Computed values

Calculations on a (11-20)-oriented Al4CuRu surface [R-3m] (4.1 Å film) with PBE yield a work function of 4.46 eV.

Calculations on a two-dimensional crystal of iridium(IV) oxide (IrO2) with r2SCAN yield a work function of 6.66 eV.

With PBEsol, we obtain for a (11-20)-oriented PbGe3 surface [P3m1] (10.5 Å film) a work function of 4.43 eV.

Calculations on a two-dimensional crystal of ReMoS4 [C2/m] (2 layers) with LDA yield a work function of 4.68 eV.

Calculations on a two-dimensional crystal of TaHfS2Se2 [Pm] (1 layer) with PBE+D3(BJ) (remark: doubtful) yield a work function of 5.09 eV.

With PBEsol, we obtain for the (100) surface of Ti2SiGe [C2/m] (8.7 Å film) a work function of 3.79 eV.

With PBE, we obtain for a two-dimensional crystal of Hf2P3I3 [Pm] (2 layers) (remark: doubtful) a work function of 4.14 eV.

With LDA, we obtain for the (010) surface of Ni2Ge [Pnma] (7.6 Å film) a work function of 5.09 eV.